PBE run on SrVO3 (space group Pm-3m), on the lattice of SrMoO3 finished: density of states N(E) averaged over approximately EF ± 0.2 eV = 0.405 states/eV per atom
PBEsol run on rhombohedral Bi (space group R-3m), -1.5% biaxial strain in the (0001) plane, other dimensions held finished: density of states N(E) averaged over approximately EF ± 0.2 eV = 0.102 states/eV per atom, strain energy = 5.413 meV/atom, average in-plane normal stress (+ tensile, − compressive) = -1.724 GPa
r2SCAN run on LiAg2 (space group P-62m), -3.6% uniaxial strain along [1-100] (remark: doubtful: the k-mesh, or the interpolation on it, may be too coarse) finished: density of states N(E) averaged over approximately EF ± 0.2 eV = 0.239 states/eV per atom
r²SCAN+D4 run on SiC (space group Pmma), at 8 GPa finished: density of states N(E) averaged over approximately EF ± 0.2 eV = 0.275 states/eV per atom, average Fermi velocity = 6.450 10⁵ m/s